[r2SCAN+D4] BiBrCl2 in Immm: effective hole mass mh* along the direction of smallest mass = 0.13 m_0, hole effective mass in the heaviest direction = 6.53 m_0, energy separation to the next band at the valence band maximum = 0.68 eV, hole effective mass averaged in the layer plane = 0.25 m_0
[a calculation of effective masses (r2SCAN on HSE06's structure, without spin-orbit coupling)] YSbSiO6 in P312: effective hole mass mh* along the direction of smallest mass = 3.04 m_0, hole effective mass in the heaviest direction = 7.16 m_0, energy separation to the next band at the valence band maximum = 0.20 eV, minimum energy separation to the next conduction band for states near the CBM = 2.18 eV, minimum energy spacing between the highest and second-highest valence bands near the band edge = 0.03 eV
[a calculation of effective masses (r2SCAN on HSE06's structure, without spin-orbit coupling)] NaLaO2 in I4_1/amd: effective hole mass mh* along the direction of smallest mass = 0.83 m_0, hole effective mass in the heaviest direction = 30.68 m_0, energy separation to the next band at the valence band maximum = 0.00 eV, minimum energy separation to the next conduction band for states near the CBM = 0.98 eV, minimum energy spacing between the highest and second-highest valence bands near the band edge = 0.00 eV, magnitude of the exchange splitting of the conduction band edge = 0.00 eV
[a calculation of effective masses (r2SCAN on HSE06+D3's structure, without spin-orbit coupling)] InSeI in Pnnm: effective hole mass mh* along the direction of smallest mass = 0.34 m_0, hole effective mass in the heaviest direction = 10.98 m_0, energy separation to the next band at the valence band maximum = 0.05 eV, minimum energy separation to the next conduction band for states near the CBM = 0.63 eV, minimum energy spacing between the highest and second-highest valence bands near the band edge = 0.00 eV
[a calculation of effective masses (r2SCAN on HSE06+D3's structure, without spin-orbit coupling)] HfPI in Pmmn: effective hole mass mh* along the direction of smallest mass = 0.12 m_0, hole effective mass in the heaviest direction = 0.47 m_0, energy separation to the next band at the valence band maximum = 0.11 eV, minimum energy separation to the next conduction band for states near the CBM = 0.00 eV, minimum energy spacing between the highest and second-highest valence bands near the band edge = 0.06 eV
[a calculation of effective masses (r2SCAN on HSE06's structure, without spin-orbit coupling)] BeCN2 in I-4m2: effective hole mass mh* along the direction of smallest mass = 0.46 m_0, hole effective mass in the heaviest direction = 1.34 m_0, energy separation to the next band at the valence band maximum = 0.00 eV, smallest r²SCAN direct gap between the first and second conduction bands near the band edge = 1.97 eV, minimum energy spacing between the highest and second-highest valence bands near the band edge = 0.00 eV
[a calculation of effective masses (r2SCAN on HSE06's structure, without spin-orbit coupling)] Tl4CaO3 in R-3m: effective hole mass mh* along the direction of smallest mass = 0.50 m_0, hole effective mass in the heaviest direction = 1.58 m_0, energy separation to the next band at the valence band maximum = 0.62 eV, minimum energy separation to the next conduction band for states near the CBM = 0.85 eV, minimum energy spacing between the highest and second-highest valence bands near the band edge = 0.40 eV, larger of mean me* and mean mh* at the r²SCAN level = 0.65 m_0
[a calculation of effective masses (r2SCAN on HSE06's structure, without spin-orbit coupling)] GaPO4 in I-4: effective hole mass mh* along the direction of smallest mass = 10.99 m_0, hole effective mass in the heaviest direction = 22.11 m_0, energy separation to the next band at the valence band maximum = 0.33 eV, minimum energy separation to the next conduction band for states near the CBM = 3.79 eV, minimum energy spacing between the highest and second-highest valence bands near the band edge = 0.00 eV